First-principles data

At the r2SCAN+rVV10 level, 2H-WSeS shows a shear modulus of 41 GPa and an E of 99 GPa.
According to r2SCAN+rVV10, MoB2S4 [P6_3/mmc] has a shear modulus of 45 GPa and an E of 107 GPa.
At the r2SCAN+U level, Cu2BeO2 [I4/mmm] shows a shear modulus of 26 GPa and an E of 71 GPa.
At the DFT-r2SCAN level, Be2GeSiP4 [Pc] shows a shear modulus of 74 GPa and an E of 175 GPa.